We ran HSE on Mg4CdZnS6 (P2/m) (under an applied pressure of 2 GPa) and found that its theoretical energy band gap is 2.50 eV. We ran SevenNet-0 (machine-learned potential) on MoSiC2 (P-4m2) and found that its mean atomic volume is 11.6 A^3/atom. When Cd3HgSeS3 (Imm2) is calculated with HSE, the theoretical energy band gap is 1.37 eV. We ran r2SCAN+D3(BJ) on GeAs2S2Te2 (Pmm2) (at 0.5 GPa) and found that its mean atomic volume is 24.5 A^3/atom. When LaTa2Sn2 (I4/mmm) is calculated with HSE, the density of states within about 0.2 eV of the Fermi energy is 0.266 states/eV per atom. We ran GFN1-xTB (tight binding) on SnGe (C2/m) (biaxial ε_∥ = -1.6%, (001) plane) and found that its strain-induced change in total energy is 4.176 meV/atom and its avg. in-plane stress (+ = tension) is -1.531 GPa. When Cr2NiAu (P4/mmm) (+2.4% uniaxial strain along [110]) is calculated with HSE (remark: doubtful), the mean atomic volume is 15.5 A^3/atom. We ran MN15-L on CaB2Se4 (I4/m) (on the lattice of CaB2S4) and found that its direction-averaged hole mass m_h (harmonic mean) is 0.684 mₑ. We ran rev-vdW-DF2 on Pt3TeS3Se2 (P3m1) and found that its mean atomic volume is 19.7 A^3/atom. When Nb5C4N (R-3m) (at 10 GPa) is calculated with r²SCAN, the mean atomic volume is 10.8 A^3/atom. When HfNb2NiSi4 (Pm) is calculated with WC, the theoretical energy band gap is 0.00 eV. When Ni2Co7 (Immm) ((100)-plane biaxial strain: +2%, cell clamped out of plane) is calculated with r²SCAN, the magnetic moment is 1.61 μB/atom.